DFT results

According to hybrid DFT (HSE06), neutral Au_Pd in Ba3Pd4Au4 in I-42m, No. 121 (33-atom supercell, referenced to the pure elements) (remark: doubtful: it includes the strain energy of another functional's geometry) has an E_form of 0.18 eV.
According to SevenNet-l3i5 (machine-learned potential), a neutral O interstitial in Hg10SSeTe8 in P1 (40-atom cell, from the pure elements) has an E_form of -0.65 eV.
At the SevenNet-0 (machine-learned potential) level, neutral Si_B (9-fold site) in Fe6B2Si in Immm, No. 71 (36-atom supercell, referenced to the pure elements) shows an E_form of 1.30 eV.
At the DFT (r2SCAN) level, neutral Au_Pd (site 5 of 5) in Pd12Au3Sb in P4/mmm, No. 123 (32-atom supercell, referenced to the pure elements) shows an E_form of 0.21 eV.